When ordered Zr2Si0.5Ge0.5AsTe2 in No. 121 is calculated with BEEF-vdW (remark: doubtful: it includes the strain energy of another functional's geometry), the energy of mixing from Zr2GeAsTe2 and Zr2SiAsTe2 in the P-4m2 structure is 23.10 meV/atom.